Task: estimate the DFT (PBEsol) result for Ga2AlSbAs2 (space group #8).
Answer: calculated widest gap in the density of states around E_F 0.525 eV and calculated highest occupied to lowest unoccupied eigenvalue gap 0.525 eV

Q: What does hybrid DFT (HSE06) give for spinel ZnCo2S4?
A: The calculated widest gap in the density of states around E_F is 1.657 eV and the calculated highest occupied to lowest unoccupied eigenvalue gap is 1.657 eV.

Q: What does PBEsol0 give for C substituting for N in H4NF (space group P63mc) (1 in 6) (remark: doubtful)?
A: The calculated widest gap in the density of states around E_F is 4.362 eV.

Q: What does DFT (r2SCAN) give for Ga2Al4As3Sb3 (space group #8)?
A: The calculated widest gap in the density of states around E_F is 0.722 eV and the calculated highest occupied to lowest unoccupied eigenvalue gap is 0.722 eV.

Q: What does HSE06@PBE give for HfSnS3Se (space group #156)?
A: The calculated widest gap in the density of states around E_F is 1.203 eV and the calculated highest occupied to lowest unoccupied eigenvalue gap is 1.203 eV.

Q: What does PBE+D3(BJ) give for a neutral S vacancy (site 2 of 3) in Hf2S3Se (space group P3m1) (24-atom cell) (remark: doubtful: the moment doesn't fit the electron count, so bands are partly filled on this k-mesh)?
A: The calculated widest gap in the density of states around E_F is 0.459 eV and the calculated highest occupied to lowest unoccupied eigenvalue gap is 0.000 eV.

Q: What does r2SCANh give for a substitutional Br impurity at the S site (Br_{S}) (site 1 of 3) in SnGeS3Se (space group #1) (substituted fraction x = 1/18) (remark: doubtful)?
A: The calculated widest gap in the density of states around E_F is 1.167 eV.

Task: estimate the hybrid DFT (HSE06) result for 2H-AlN (-1.5% biaxial strain in the (0001) plane).
Answer: calculated widest gap in the density of states around E_F 5.733 eV and calculated highest occupied to lowest unoccupied eigenvalue gap 5.733 eV
Experiment gives unstrained AlN (2H, P63mc) a band gap of 6.2 eV (direct).

Q: What does PBE0@PBE give for a substitutional Te impurity at the Br site (Te_{Br}) (site 2 of 2) in SbBr3 (space group #12) (substituted fraction x = 1/24)?
A: The calculated widest gap in the density of states around E_F is 1.796 eV, the calculated highest occupied to lowest unoccupied eigenvalue gap is 1.655 eV, the total spin moment per cell is 1 μB and the largest atomic spin magnetic moment is 0.361 μB.

Q: What does DFT (r2SCAN) give for Zn16Ga2Se3S6Te9 (space group #1) (mid pair)?
A: The calculated widest gap in the density of states around E_F is 0.567 eV and the calculated highest occupied to lowest unoccupied eigenvalue gap is 0.567 eV.

Task: estimate the DFT (PBE) result for a substitutional P impurity at the Si site (P_{Si}) (next to 2 Ge and 2 Si) in Ge5Si7 (space group #146) (doped with 7.14% phosphorus).
Answer: calculated widest gap in the density of states around E_F 0.260 eV and calculated highest occupied to lowest unoccupied eigenvalue gap 0.000 eV

Q: What does DFT (PBEsol) give for a neutral Ba vacancy defect (v_{Ba}) (site 1 of 2) in Ba2Sr2MoRuO8 (space group #38) (supercell size: 28 atoms)?
A: The calculated widest gap in the density of states around E_F is 0.306 eV and the calculated highest occupied to lowest unoccupied eigenvalue gap is 0.000 eV.

Q: What does HSE06@PBE give for a neutral Te vacancy defect (v_{Te}) (site 2 of 2) in Mg2Cd2STe3 (space group #25) (supercell size: 32 atoms)?
A: The calculated widest gap in the density of states around E_F is 2.194 eV and the calculated highest occupied to lowest unoccupied eigenvalue gap is 2.194 eV.

Q: What does hybrid DFT (HSE06) give for a neutral Mg self-interstitial (Mg_{i}) in B4 MgSe (supercell size: 36 atoms)?
A: The calculated widest gap in the density of states around E_F is 2.509 eV and the calculated highest occupied to lowest unoccupied eigenvalue gap is 1.049 eV.
Experiment gives undoped MgSe (zinc blende, F-43m) a band gap of 4.05 eV (300 K).

Task: estimate the hybrid DFT (HSE06) result for Br substituting for Se in a sheet of Al2SeS (1 in 9).
Answer: calculated widest gap in the density of states around E_F 2.214 eV, calculated highest occupied to lowest unoccupied eigenvalue gap 0.290 eV and largest atomic spin magnetic moment 0.008 μB

Task: estimate the hybrid DFT (HSE06) result for YScInN3 (space group #156).
Answer: calculated widest gap in the density of states around E_F 2.231 eV and calculated highest occupied to lowest unoccupied eigenvalue gap 2.231 eV